First-principles data

Pd4Ag3 (I4/mmm), (101) surface, 8.3 Å film; SG4 (remark: doubtful: it includes the strain energy of another functional's geometry); E_surf: 1.62 J m⁻²
(110) tetragonal PdCuZnAl surface (P4mm), 8.6 Å thin film; r2SCAN+D3(BJ); E_surf: 1.69 J m⁻²